DFT results

HSE06 (partly with r²SCAN force constants) + T-matrix and Boltzmann transport predicts that C incorporated on the N sublattice (CN) in beta-Si3N4 (2c site of nitrogen (threefold axis), +1 charge state, off-site relaxed C, no scattering by free carriers, 1·10²⁰ defects per cm³, direction average) (remark: the same calculation in r2SCAN missed its lab check on dopants that give free carriers; the defect's scattering is probably a little low; this method makes the pure crystal's conductivity far too high) has a phonon thermal conductivity at 200 K of 224 W/mK, a phonon thermal conductivity at 400 K of 102 W/mK and a phonon thermal conductivity at 600 K of 66.5 W/mK.